DFT results

AgPt2Se3 (#164) by r2SCAN shifted to the HSE06 gap -> refractive index extrapolated to infinite wavelength 4.56, electronic contribution to the dielectric constant 20.8, n at 589 nm 3.75, Δn (long-wavelength limit) 1.116, optical birefringence at 589 nm 0.442, optical absorption edge at 1 μm⁻¹ (direct transitions only) 0.96 eV
Ag3SnCl7 (Cm) by r2SCAN+rVV10 shifted to the HSE06 gap -> refractive index extrapolated to infinite wavelength 2.00, electronic contribution to the dielectric constant 3.99, n at 589 nm 2.09, Δn (long-wavelength limit) 0.047, optical birefringence at 589 nm 0.067, optical absorption edge at 1 μm⁻¹ (direct transitions only) 2.51 eV
CoPuBr6 (#12) by r2SCAN+U+rVV10 shifted to the HSE06 gap -> refractive index extrapolated to infinite wavelength 2.04, electronic contribution to the dielectric constant 4.15, n at 589 nm 2.27, Δn (long-wavelength limit) 0.183, optical birefringence at 589 nm 0.462, optical absorption edge at 1 μm⁻¹ (direct transitions only) 2.11 eV
C20H44Li2N4 (#2) by r2SCAN+rVV10 shifted to the HSE06 gap -> refractive index extrapolated to infinite wavelength 1.62, electronic contribution to the dielectric constant 2.61, n at 589 nm 1.64, Δn (long-wavelength limit) 0.026, optical birefringence at 589 nm 0.032, Abbe value 46
Ag4TeO5 (#15) by r2SCAN shifted to the HSE06 gap -> refractive index extrapolated to infinite wavelength 2.42, electronic contribution to the dielectric constant 5.85, n at 589 nm 2.44, Δn (long-wavelength limit) 0.068, optical birefringence at 589 nm 0.057, optical absorption edge at 1 μm⁻¹ (direct transitions only) 1.18 eV
KCr5S8 (#12) by r2SCAN shifted to the HSE06 gap -> refractive index extrapolated to infinite wavelength 2.86, electronic contribution to the dielectric constant 8.19, n at 589 nm 3.36, Δn (long-wavelength limit) 0.146, optical birefringence at 589 nm 0.238, optical absorption edge at 1 μm⁻¹ (direct transitions only) 2.24 eV
CsTlHfF6 (P312) by r2SCAN shifted to the HSE06 gap -> refractive index extrapolated to infinite wavelength 1.51, electronic contribution to the dielectric constant 2.27, n at 589 nm 1.52, Δn (long-wavelength limit) 0.022, optical birefringence at 589 nm 0.022, Abbe value 48
Sr6La4Zn3Ru2O20 (#1) by r2SCAN shifted to the HSE06 gap -> refractive index extrapolated to infinite wavelength 2.15, electronic contribution to the dielectric constant 4.64, n at 589 nm 2.27, Δn (long-wavelength limit) 0.029, optical birefringence at 589 nm 0.056, optical absorption edge at 1 μm⁻¹ (direct transitions only) 2.61 eV
Ag2CmO4 (#15) by r2SCAN shifted to the HSE06 gap -> refractive index extrapolated to infinite wavelength 2.85, electronic contribution to the dielectric constant 8.13, n at 589 nm 3.32, Δn (long-wavelength limit) 0.480, optical birefringence at 589 nm 0.752, optical absorption edge at 1 μm⁻¹ (direct transitions only) 1.59 eV
Cu2Ta4O11 (#15) by r2SCAN shifted to the HSE06 gap -> refractive index extrapolated to infinite wavelength 2.27, electronic contribution to the dielectric constant 5.15, n at 589 nm 2.39, Δn (long-wavelength limit) 0.098, optical birefringence at 589 nm 0.156, optical absorption edge at 1 μm⁻¹ (direct transitions only) 2.81 eV
CsKTe5 (#8) by r2SCAN+rVV10 shifted to the HSE06 gap -> refractive index extrapolated to infinite wavelength 3.38, electronic contribution to the dielectric constant 11.4, n at 589 nm 4.05, Δn (long-wavelength limit) 0.747, optical birefringence at 589 nm 2.855, optical absorption edge at 1 μm⁻¹ (direct transitions only) 1.25 eV
CsTlSiSeS2 (#12) by r2SCAN+rVV10 shifted to the HSE06 gap -> refractive index extrapolated to infinite wavelength 2.24, electronic contribution to the dielectric constant 5.01, n at 589 nm 2.37, Δn (long-wavelength limit) 0.113, optical birefringence at 589 nm 0.143, Abbe value 12